Q: What does HSE06 give for a neutral Sn vacancy defect (site 2 of 3) in Ba2Au3Sn4Ge (P-4m2) (supercell of 30 atoms)?
A: The near-Fermi-level density of states (DOS, window half-width ≈ 0.4 eV) is 0.336 states/eV per atom.

Q: What does vdW-DF give for Nb-site Mn in Ba2LaNbO6 (C2/m) (on 1 of 4 sublattice sites)?
A: The net μ_spin per cell is 2 μB and the largest single-site spin moment (m_max) is 1.954 μB.

Task: estimate the HISS result for a neutral Ga vacancy defect in BaPd3Ga4 (P4/mmm) (supercell of 32 atoms).
Answer: near-Fermi-level density of states (DOS, window half-width ≈ 0.4 eV) 0.345 states/eV per atom

Task: estimate the PBEsol result for a neutral Co vacancy defect in Sc6RuCo (I4/mmm) (supercell of 32 atoms).
Answer: near-Fermi-level density of states (DOS, window half-width ≈ 0.4 eV) 1.262 states/eV per atom, spin polarization near E_F 1.75 % and largest single-site spin moment (m_max) 0.201 μB

Q: What does r2SCAN give for Se-site Sb (next to 3 Pt) in Sn3PtS6Se2 (P3m1) (on 1 of 6 sublattice sites) (remark: doubtful: it includes the strain energy of another functional's geometry)?
A: The energy of substitution is 1.02 eV.

Task: estimate the r2SCAN result for a neutral Li antisite on the Ti site in lithium metatitanate (Li2TiO3) (C2/c) (supercell of 36 atoms).
Answer: average outward breathing displacement of the defect's nearest neighbours 0.042 Å and maximum host-atom displacement 0.133 Å

Task: estimate the HSE06 result for Al-site Pb in α-sodium hexafluoroaluminate (on 1 of 4 sublattice sites).
Answer: calculated largest eigenvalue gap in the neighborhood of the Fermi level 4.193 eV, calculated HOMO-LUMO gap 1.512 eV, net μ_spin per cell 1 μB and largest single-site spin moment (m_max) 0.252 μB

Task: estimate the HISS result for Al-site Ni in θ-Al2Cu (25% Ni doping).
Answer: near-Fermi-level density of states (DOS, window half-width ≈ 0.4 eV) 0.285 states/eV per atom